First-principles data

Task: estimate the WC result for Sc2SbTe (P4/mmm).
Answer: calculated band gap 0.0 eV